Computed values

Crystal	System	Functional	Remark	Result
isolated neutral Cu–Sr atom pair	lowest-energy state found, with respect to the isolated atoms	scalar-relativistic PBE0	not checked against measurements	interatomic potential at 1.2 Å 46.32 eV; interatomic potential at 1.3 Å 29.85 eV; interatomic potential at 1.4 Å 19.33 eV; interatomic potential at 1.5 Å 12.62 eV; interatomic potential at 1.6 Å 8.268 eV; interatomic potential at 1.8 Å 3.395 eV
isolated neutral Ne–Pt atom pair	lowest-energy state found, with respect to the isolated atoms	scalar-relativistic ωB97M-V	not checked against measurements; lacks spin-orbit coupling, which matters here	interatomic potential at 1.5 Å 7.617 eV; interatomic potential at 1.6 Å 4.747 eV; interatomic potential at 1.8 Å 1.988 eV; interatomic potential at 2 Å 0.973 eV; interatomic potential at 2.2 Å 0.493 eV; interatomic potential at 2.4 Å 0.223 eV
an isolated pair of neutral V and Cu atoms	lowest electronic state found, relative to the separate atoms	scalar-relativistic r2SCAN	not checked against measurements; r2SCAN's free V atom has a configuration that isn't the lowest in CCSD(T)	interatomic potential at 1.4 Å 9.678 eV; interatomic potential at 1.5 Å 5.666 eV; interatomic potential at 1.6 Å 3.104 eV; interatomic potential at 1.8 Å 0.060 eV; interatomic potential at 2 Å -1.301 eV
isolated neutral Re–Pt atom pair	lowest-energy state found, with respect to the isolated atoms	scalar-relativistic Hartree-Fock	not checked against measurements; lacks spin-orbit coupling, which matters here	interatomic potential at 1.1 Å 188.8 eV; interatomic potential at 1.2 Å 117.6 eV; interatomic potential at 1.3 Å 73.69 eV; interatomic potential at 1.4 Å 46.78 eV; interatomic potential at 1.5 Å 30.03 eV; interatomic potential at 1.6 Å 19.60 eV
isolated neutral As–Ru atom pair	lowest-energy state found, with respect to the isolated atoms	scalar-relativistic r2SCAN	not checked against measurements	interatomic potential at 0.7 Å 667.2 eV; interatomic potential at 0.8 Å 408.4 eV; interatomic potential at 0.9 Å 256.8 eV; interatomic potential at 1 Å 162.6 eV; interatomic potential at 1.1 Å 101.9 eV; interatomic potential at 1.2 Å 62.60 eV
an isolated pair of neutral C and Os atoms	lowest electronic state found, relative to the separate atoms	scalar-relativistic CCSD(T)	not checked against measurements; less sure, as one determinant describes the pair poorly	interatomic potential at 0.7 Å 217.4 eV
an isolated pair of neutral In and W atoms	lowest electronic state found, relative to the separate atoms	scalar-relativistic r2SCAN	not checked against measurements; lacks spin-orbit coupling, which matters here	interatomic potential at 1.8 Å 9.431 eV; interatomic potential at 2 Å 3.306 eV; interatomic potential at 2.2 Å 0.456 eV; interatomic potential at 2.4 Å -0.880 eV; interatomic potential at 2.6 Å -1.509 eV
isolated neutral Ru–Bi atom pair	lowest-energy state found, with respect to the isolated atoms	scalar-relativistic LDA	not checked against measurements; lacks spin-orbit coupling, which matters here	interatomic potential at 2 Å -0.996 eV; interatomic potential at 2.2 Å -3.239 eV; interatomic potential at 2.4 Å -3.638 eV
isolated neutral Al–Bi atom pair	lowest-energy state found, with respect to the isolated atoms	scalar-relativistic PBE0	not checked against measurements	interatomic potential at 0.6 Å 915.7 eV; interatomic potential at 0.7 Å 555.9 eV; interatomic potential at 0.8 Å 345.3 eV; interatomic potential at 0.9 Å 215.4 eV
an isolated pair of neutral Cu and Ag atoms	lowest electronic state found, relative to the separate atoms	scalar-relativistic CCSD(T)	not checked against measurements	interatomic potential at 1.5 Å 13.65 eV; interatomic potential at 1.6 Å 7.795 eV; interatomic potential at 1.8 Å 1.640 eV; interatomic potential at 2 Å -0.801 eV; interatomic potential at 2.2 Å -1.644 eV
isolated neutral Ga–Lu atom pair	lowest-energy state found, with respect to the isolated atoms	scalar-relativistic Hartree-Fock	not checked against measurements	interatomic potential at 0.35 Å 7761.0 eV; interatomic potential at 0.4 Å 5216.2 eV; interatomic potential at 0.45 Å 3641.2 eV; interatomic potential at 0.5 Å 2612.1 eV; interatomic potential at 0.6 Å 1403.1 eV; interatomic potential at 0.7 Å 765.0 eV
isolated neutral K–Ta atom pair	lowest-energy state found, with respect to the isolated atoms	scalar-relativistic CCSD(T)	not checked against measurements; lacks spin-orbit coupling, which matters here	interatomic potential at 1.6 Å 13.62 eV; interatomic potential at 1.8 Å 6.376 eV; interatomic potential at 2.4 Å 0.668 eV; interatomic potential at 2.6 Å 0.034 eV; interatomic potential at 2.8 Å -0.327 eV